rev-vdW-DF2//r2SCAN+rVV10 run on Si(100)-(2×1) surface with every surface dimer terminated by one Cl per atom, etch step (*Ge)2(*SiCl)SiCl + Cl2(g) → (*Ge)2SiCl2 + *SiCl2 (Cl2 breaking the Si-Si dimer bond; Ge in place of two of the site's Si neighbours), A = 1.18 nm² per surface cell (remark: not checked against measurements) finished: adsorption energy before reaction (negative if bound) = -0.16 eV, ΔE from the separated reactants to the product = -1.47 eV